PBEsol on HSE06 geometries gives Ir substituting for Si in 4H-SiC (space group P63mc) (4H polytype, charge -1, spin 1, on the hexagonal site of Si, about Cs symmetry, nucleus: C with 4 Si at 1.88 to 1.90 Å, 4.75 Å from the atom with the most spin) (remark: the ground state is unsure) an A_iso(¹³C) of 10.9 MHz, a b(¹³C) (where A∥ = a + 2b) of 1.08 MHz and an atomic spin population (Voronoi partitioning) of 0.024 electrons.
PBEsol on HSE06 geometries gives a substitutional Mg dopant adjacent to a substitutional Sn dopant in cubic diamond (C) (charge -1, spin 1/2, about C1 symmetry, nucleus: C with 4 C at 1.51 to 1.55 Å, 2.26 Å from the atom with the most spin) an A_iso(¹³C) of 28.7 MHz, a b(¹³C) (where A∥ = a + 2b) of 1.57 MHz and an atomic spin population (Voronoi partitioning) of 0.020 electrons.